YPd2In2 (P21/m) by DFT (r2SCAN) -> bulk modulus B 97 GPa